First-principles data

| formula | symmetry | case | method | remark | result |
|---|---|---|---|---|---|
| alpha-quartz SiO2 | P3221 | F on O's site next to Mg on Si's site, charge 0, spin 1/2, about C1 symmetry, nucleus: O with 2 Si at 1.60 to 1.62 Å, 2.56 Å from the atom with the most spin | HSE06 | HSE06, which gave the structure, may spread the hole too far | p-orbital spin population in the atom's PAW sphere 0.034 electrons |
| low-density non-crystalline InGaZnO$_{4}$ (mass density 5.24 g/cm³) | - | Zn atom (neighbours O at 1.86, 1.91, 2.02 and 2.24 Å; nearest metal Zn at 2.73 Å; 2.26 Å from the defect) at an O vacancy (charge +1; the missing O was bonded to 2 In and 2 Zn; nearest metals In at 1.8 Å, In at 2.1 Å, Zn at 2.2 Å, Zn at 2.3 Å and Ga at 3.4 Å) | HSE06 on r2SCAN geometries | not checked against measurements; a learned potential made the glass; the isotropic part lacks core polarization; this form is never the stable one in HSE06 | A$_{iso}$(⁶⁷Zn) -5.9 MHz; ⁶⁷Zn hyperfine tensor eigenvalue closest to zero -3.6 MHz; zinc-67 principal hyperfine parameter A of intermediate magnitude -5.6 MHz; largest-magnitude ⁶⁷Zn A-tensor principal component -8.4 MHz |
| tantalum(V) nitride (Ta$_{3}$N$_{5}$) | Cmcm | N-site Si, 8f site, CN = 4 (Ta), mean bond length 2.12 Å, with elemental-phase reservoirs | r2SCAN with HSE06 band edges | a lower state may be missing; an unsure finite-size correction; not checked against measurements | defect formation enthalpy with the Fermi energy at midgap -0.40 eV; thermodynamically stable charge state at E$_{F}$ = E$_{VBM}$ + E$_{g}$/2 7 e |
| Ru (0001), bare | - | reaction Hf(OtBu)4 → Hf(OtBu)3* + OtBu* (Hf(OtBu)4 = tetrakis(tert-butoxo)hafnium) at a full inhibitor layer of bis(dimethylamino)dimethylsilane (bound by SiMe2(NMe2)2 → SiC6H17N2* + ½ H2; 1.9 per nm²), less one molecule per cell,, 1.57 nm² supercell, gas pressure 10 Pa | transition-state theory on r2SCAN+rVV10 | not checked against measurements; with estimated vibrations | base-10 logarithm of the Arrhenius A factor for reaction from the adsorbed precursor state in s⁻¹ at 250 °C 11.8; log10 k$_{fwd}$ (k$_{fwd}$ in s⁻¹, adsorbed reactant) at 250 °C -14.7 |
| F-decorated O vacancy near the interface of amorphous Al$_{2}$O$_{3}$ on amorphous In$_{3}$GaZn$_{2}$O$_{8}$ | - | a-Al$_{2}$O$_{3}$ side of interface 1, d = 0.4 Å | r²SCAN | one site in one model; a lower structure may be missing; not checked against measurements | energy gain on capture of a free F atom (positive if bound), Fermi level at the a-In$_{3}$GaZn$_{2}$O$_{8}$ valence band maximum 3.60 eV; energy gain on capture of a free F atom (positive if bound), Fermi level at the centre of the a-In$_{3}$GaZn$_{2}$O$_{8}$ gap 4.19 eV; E$_{b}$(F) at E$_{F}$ = E$_{C}$ of a-In$_{3}$GaZn$_{2}$O$_{8}$ (vs. free F atom, E$_{b}$ > 0 means bound) 4.78 eV |
| isolated Al atom dissolved in low-density a-SiO$_{2}$ | - | average of the lowest-energy sites of the cells | PBEsol on r2SCAN geometries | not checked against measurements; the glass is a bond-switching model | (+/0) charge transition level above the VBM 3.92 eV |
| Co_6 on unpassivated Si(100) p(2×2) (buckled-dimer reconstruction) | - | no chemical reaction with the support | r2SCAN+rVV10 | this method missed its lab check; an atom lies within the surface; a larger cell may hold a lower, longer shape; rests on an intact structure that is metastable against reacting with the surface; its magnetic state differs between methods; the flat form isn't level | energy of the heaped or upright form less the flat-lying form -0.21 eV |
| Σ21 (541)[-111] symmetric tilt grain boundary in fcc Au | - | - | LAK + Landauer transport | the same calculation in r2SCAN missed its lab check; may depend on the cell's size | AR 0.115 fΩ m²; average probability of electron reflection 9.32 %; Landauer conductance per unit area 0.8131 ×10¹⁵ S/m² |
| amorphous In-Ga-Zn-O (In:Ga:Zn = 5:1:3) | - | O atom (bonded to 3 In and 1 Zn; to 2 In and 1 Zn without the defect; 3.39 Å from the defect) at interstitial H (charge -1; as a hydroxyl; nearest metals Ga at 2.4 Å, Ga at 2.6 Å, Zn at 2.6 Å, In at 2.7 Å and In at 2.8 Å) | r²SCAN | not checked against measurements; a learned potential made the glass; it may ionize in a larger cell; metals trap two of the electrons, and in HSE06 such forms are almost never as stable as charge +1; includes a lasting rearrangement of the glass; without the cell's charged background, about 0.2 eV higher per unit of positive charge; with the core hole its sign may differ | O 1s binding energy shift in the initial-state approximation, relative to the O mean in the pristine film 0.03 eV; O 1s binding energy shift in the initial-state approximation, relative to the same atom without the defect 0.80 eV |
| O-substituted GaN (P63mc, N-site dopant fraction 2.78%, dopant concentration 1.2×10²¹ cm⁻³) | - | periodically repeated neutral dopants, lattice constants fixed at the undoped r2SCAN values, no SOC | LAK on r2SCAN geometries | the same calculation in HSE06 missed its lab check | calculated Δ(E$_{C}$ − E$_{V}$) on doping for the host-like band edges -0.143 eV |
| Ruddlesden-Popper phase Ba$_{3}$Hf$_{2}$O$_{7}$ | - | coherently strained (001) film, biaxial ε$_{∥}$ = +2%, I4/mmm symmetry | r2SCAN+rVV10 | not checked against measurements; functionals give different space groups | ECoN(Hf) 6; maximum displacement d$_{max}$ of Hf from its ideal site 0.03 Å; maximum displacement d$_{max}$ of O from its ideal site 0.04 Å |
| w-AlN | - | (0001) film with ε$_{xx}$ = ε$_{yy}$ = -1% in the film plane, all dipoles reversed together via the layered hexagonal structure | r2SCAN+rVV10 | not checked against measurements | ΔE$_{sw}$ (switching barrier) 519.0 meV per formula unit |
| In-doped wurtzite AlN with In on 16.7% of cation sites, confined to alternate (0001) planes | - | unstrained single-domain Al$_{40}$In$_{8}$N$_{48}$ supercell | r2SCAN+rVV10 | not checked against measurements | piezoelectric modulus e$_{33}$ 1.32 C/m2; piezoelectric modulus e$_{31}$ -0.58 C/m2; piezoelectric modulus e$_{15}$ -0.37 C/m2; e31,f -0.96 C/m2 |
| amorphous In-Ga-Zn-O (In:Ga:Zn = 3:1:1) | - | O atom (bonded to 4 In; 3.59 Å from the defect) at an O vacancy (charge +2; the missing O was bonded to 3 In; nearest metals In at 2.6 Å, In at 2.6 Å, In at 2.7 Å, In at 3.1 Å and In at 3.5 Å) | HSE06 on r2SCAN geometries | such values missed their lab check; a learned potential made the glass | ¹⁷O quadrupole coupling C_Q (eQV_zz/h) -2.44 MHz |
| titanium mononitride (TiN) | Fm$\bar{3}$m | F interstitial defect, in equilibrium with HF and H$_{2}$ at 1 bar each, compound phases excluded | r²SCAN | not checked against measurements | common logarithm of the equilibrium F-to-host atom ratio in solid solution at 100 °C -74.3; common logarithm of the equilibrium F-to-host atom ratio in solid solution at 400 °C -43.5; common logarithm of the equilibrium F-to-host atom ratio in solid solution at 800 °C -29.2 |
| isolated neutral Mg–Zn atom pair | - | lowest-energy state found, with respect to the isolated atoms | scalar-relativistic PBE0 | not checked against measurements | interaction energy ΔE$_{int}$ at 0.5 Å 716.0 eV; interaction energy ΔE$_{int}$ at 0.6 Å 415.7 eV; interaction energy ΔE$_{int}$ at 0.7 Å 254.4 eV; interaction energy ΔE$_{int}$ at 0.8 Å 153.7 eV; interaction energy ΔE$_{int}$ at 0.9 Å 93.43 eV; interaction energy ΔE$_{int}$ at 1 Å 58.75 eV |
| reaction Ni(dmap)* + O* → Ni(CH3N(CH2)CH2CH(CH3)O)* + OH* on Ni(111) | - | dmap: 1-dimethylamino-2-propoxide | rev-vdW-DF2 | this method missed its lab check | energy barrier measured from the isolated adsorbed reactants 1.51 eV |
| a-Si$_{3}$N$_{4}$ with an areal density of 4.3 per nm² for NH$_{2}$ and 4.3 per nm² for NH | - | reaction N-H* + Hf(OtBu)4 → N-Hf(OtBu)3* + tBuOH (Hf(OtBu)4 = tetrakis(tert-butoxo)hafnium) at a full inhibitor layer of butanal (bound by butanal → C4H8O*; 0.9 per nm²), 1.16 nm² supercell, gas pressure 10 Pa | transition-state theory on ωB97M-V//r2SCAN+rVV10 | not checked against measurements; its edge-sharing tetrahedra may be unusually reactive; one patch of a glass that a learned potential made; the separated products may be too high; the slab has a lower form; with estimated vibrations | log10 of the first-order rate constant for desorption of the gaseous product in s⁻¹ at 250 °C 12.1 |
| gallium(III) nitride (GaN) | P6$_{3}$mc | vacancy on the Ga sublattice near the core of the pure-screw threading dislocation with b = [0001], pure screw, b = [0001] along its own line, minimum-energy core found, single defect in a cell 10.4 Å long along the line | dielectric-dependent r2SCAN hybrid on r2SCAN geometries | the same calculation in r2SCAN missed its lab check in Si | binding energy to the dislocation (positive = attractive) for a mid-gap Fermi level, charge state +1 at the core and -1 in the bulk 6.44 eV |
| gas-phase reaction SiMe3I → SiMe2I + Me | - | - | r2SCAN-D4//PBE0-D3(BJ) | - | bond dissociation energy at 298 K (as an enthalpy) 349.3 kJ mol⁻¹ |
| wurtzite GaN with 12.5% B on the cation sublattice | - | σ = 0, Ga$_{42}$B$_{6}$N$_{48}$ SQS (one configuration), homogeneous P reversal, wurtzite → h-BN-like → inverted wurtzite | r2SCAN+rVV10 | - | half the switched polarization along c 141.0 μC/cm²; anion switching displacement relative to the cations (mean) 1.248 Å; effective charge per anion over the polarisation reversal path -2.97 e |
| zinc blende AlN with Lu on 8.33% of the cation sites | - | stress-free, one quasi-random Al44Lu4N48 cell | r2SCAN+rVV10 | - | average volume per cation 21.67 Å^3 |
| HfO$_{2}$/SiO$_{2}$ dielectric stack on the (001) surface of Si$_{0.75}$Ge$_{0.25}$ constrained in plane to the Si lattice constant | - | Si atom (bonded to 2 Ge at 2.40 Å and 1 Si at 2.40 Å; 0.0 Å from the defect's centre; 0.3 Å into the Si0.75Ge0.25 from the Si0.75Ge0.25/SiO2 interface at the channel's lower face) at a Si dangling bond (backed by two Ge and one Si) (charge -1; 0.3 Å into the Si0.75Ge0.25 from the Si0.75Ge0.25/SiO2 interface at the channel's lower face) in a stack | PBEsol ΔSCF on HSE06 geometries | atoms' shifts narrowly missed their lab check; one small model of the interface; the alloy is an ordered stand-in; the frozen core made Si's shifts 12% too large in test molecules | Si 2p CLS vs. the same atom with the defect absent -1.11 eV; Si 2p ΔBE, initial-state part (with defect minus without, same atom) -0.90 eV; ΔE$_{B}$^final(Si 2p), screening term only, vs. the same atom without the defect -0.21 eV |
| wurtzite zinc(II) oxide | - | Zn-site Y, defect charge +1, conc. 1E20 cm-3, temp. 300 K, relaxation-time approx., w/o free-carrier scattering | r2SCAN + T-matrix and Boltzmann transport | this method missed its lab check on dopants that give free carriers; the defect's scattering is probably a little low | frequency up to which the spectral thermal conductivity integrates to 50% of κ$_{lat}$ 2.6 THz; phonon mean free path (MFP) at which cumulative κ reaches 50% of the total 45 nm |
| dissociation of adsorbed CH$_{3}$CH(CH$_{3}$)CH$_{3}$ into adsorbed CH$_{3}$CH(CH$_{2}$)CH$_{3}$ and H on the Al/Ir-terminated IrAl(110) surface | - | - | harmonic transition-state theory on r2SCAN+rVV10//rev-vdW-DF2 | the same calculation in rev-vdW-DF2 missed its lab check on barriers | log10(k$_{1}$/s⁻¹), forward step, T = 200 °C 5.8; log10(k$_{1}$/s⁻¹), forward step, T = 300 °C 7.0; log10(k$_{1}$/s⁻¹), forward step, T = 400 °C 7.8; lg(k$_{rev}$/s⁻¹) at 300 °C, site-normalised, unit coverages 6.4; reactive sticking coefficient at 300 °C (log10) -3.6 |
| CH$_{3}$CH$_{2}$CH$_{2}$CH$_{3}$_ad → CH$_{3}$CH$_{2}$CH$_{2}$CH$_{2}$_ad + H_ad on Al-terminated γ-TiAl (110) | - | - | harmonic transition-state theory on RPBE//rev-vdW-DF2 | a lower minimum than the products' lies just after the saddle | lg(k$_{rev}$/s⁻¹) at 300 °C, site-normalised, unit coverages 1.6 |
| the gas-phase reaction WCl2(OiPr)4 → WCl(OiPr)4 + Cl | - | - | a collision-limit estimate on ωB97M-V//PBE0-D3(BJ) | not checked against measurements | upper bound on log10(k∞/s⁻¹) at 200 °C -17.3; upper bound on log10(k∞/s⁻¹) at 300 °C -11.3; upper bound on log10(k∞/s⁻¹) at 400 °C -7.1 |
| aqueous cleavage of the Zn-O bond of Zn(OH)(H2O)2-OZn(OH)(H2O)2 (a cluster model of an oxide of In, Ga, Zn or Sn, such as IGZO or ITO) by HF2⁻ with NH4⁺ | - | via initial addition of the incoming ligand to the metal, 1 M etchant as a preformed complex, 3 added explicit waters | r2SCAN-D4/SMD//B3LYP-D4 | this method missed its lab check; includes the metal's uptake of water; the metal may hold too few waters; forms with a further bridge, which can be much lower, were left out | ΔG of the reactant complex vs. separated reactants (25 °C) -42.8 kJ mol⁻¹; Gibbs free energy change at 25 °C from the separated reactants to transition state 1 (Zn-F bond-forming step) -28.3 kJ mol⁻¹; relative Gibbs energy ΔG of the intermediate (bond uncleaved, incoming non-water group bound to the metal, 25 °C, separated reactants as zero) -50.3 kJ mol⁻¹; free energy of the second transition state (Zn–O bond breaking) relative to the isolated reactants at 25 °C -13.8 kJ mol⁻¹; relative Gibbs energy of the post-reaction complex (25 °C, separated reactants as zero) -30.9 kJ mol⁻¹ |
| gas-phase reaction LaI3 + NH3 → LaI2(NH2) + HI | - | - | ωB97M-V//PBE0-D3(BJ) | not checked against measurements | ΔrH(298 K) 101.6 kJ mol⁻¹; G(products) − G(reactants) at 298 K and 1 bar 99 kJ mol⁻¹; G(products) − G(reactants) at 500 K and 1 bar 95 kJ mol⁻¹; G(products) − G(reactants) at 700 K and 1 bar 91 kJ mol⁻¹ |
| gaseous POBr2 | - | name: dibromooxophosphorus | binary-encounter-Bethe (BEB) theory on Hartree-Fock orbitals with an ωB97M-V threshold | not checked against measurements | electron-impact TICS at 70 eV 11.1 Å²; electron-impact TICS at 100 eV 10.7 Å²; electron-impact TICS at 200 eV 8.38 Å²; electron-impact TICS at 500 eV 4.85 Å²; electron-impact TICS at 1000 eV 2.92 Å² |
| amorphous ternary oxide containing gallium and zinc in a mole ratio of 5 to 1 | - | O atom (bonded to 2 Ga and 1 Zn; 2.80 Å from the defect) at an O vacancy (charge +2; the missing O was bonded to 3 Ga and 1 Zn; nearest metals Ga at 2.1 Å, Ga at 2.3 Å, Ga at 2.8 Å, Zn at 2.9 Å and Ga at 3.1 Å) | HSE06 on r2SCAN geometries | such values missed their lab check; a learned potential made the glass; includes a lasting rearrangement of the glass | ¹⁷O quadrupole coupling C_Q (eQV_zz/h) 5.49 MHz |
| oxygen interstitial (O_i) in a-In-Ga-Zn-O with In:Ga:Zn = 1:4:1 | - | at a site where it rests at charge 0 as a peroxide ion, with O bonded to Zn at 1.96 Å, Ga at 2.08 Å, and O bonded to Ga at 1.88 Å, Zn at 2.08 Å, Fermi level at the conduction band minimum, against ½O2 | HSE06 | a learned potential made the glass; not checked against measurements, and a related check on crystals missed; a single hole may be bound too weakly; one site in one model | defect formation energy E^f[X^q] for q = -1 0.17 eV |